Formula & System & Functional & Remark & IR intensity loss per cell (equivalent single line of the same peak height) [km/mol] \\
\hline
α-cristobalite SiO$_{2}$(101) surface with 4.9 single silanol groups per nm² & loss peak (mostly the scissor of OH2 bonded to Y) in the infrared difference spectrum (after less before, reacting groups only, field normal to the surface, 20 cm-1 line width) of the step Y-O-H* + HfCl4 → Y-O-HfCl3* + HCl (earlier: YCp3 binds at O-H and loses Cp as CpH, then H2O replaces the grafted group's Cp with OH, releasing CpH (twice)), A$_{cell}$ = 1.6 nm² & r2SCAN+rVV10 & not checked against measurements; one OH had gained or lost an atom beforehand, which the equation doesn't show; noisy force constants; the product may have lower forms & 23 \\
amorphous InGaZnO4 with 6.9 OH per nm² & loss peak (mostly the antisymmetric C-H stretch of CH3 bonded to Si) in the infrared difference spectrum (after less before, reacting groups only, field normal to the surface, 20 cm-1 line width) of the step O-H* + O-SiMe2(NMe2)* → (O)2SiMe2* + HNMe2 (earlier: SiMe2(NMe2)2 binds at O-H and loses NMe2 as HNMe2), 1.2 nm² cell & r2SCAN+rVV10 & not checked against measurements; one small patch, and a learned potential made the glass; the product may have lower forms & 3.9 \\